First-principles data

r2SCAN+rVV10 predicts that the TiN/Al0.67Sc0.33N/TiN stack in short circuit ((0001)-oriented wurtzite film, Ti-terminated (111) electrodes) (8 cation planes thick, ordered alloy with zigzag chains of the rarer cation, rock-salt TiN strained to fit the film, abrupt single-domain model, with Nb in place of the metal of the electrode's first plane at its top interface, polarized away from the top interface, at the interface that the polarization points away from) (remark: not checked against measurements; the electrode is strained by up to 5.6%) has a 2D density of N(film)···Nb(electrode) close contacts of 25.3 per nm², a shortest N(film)–Nb(electrode) distance of 2.30 Å, an average N(film)–Nb(electrode) bond length of 2.37 Å, a 2D density of Al(film)···Nb(electrode) close contacts of 14.5 per nm², a shortest Al(film)–Nb(electrode) distance of 2.70 Å and an average Al(film)–Nb(electrode) bond length of 2.92 Å.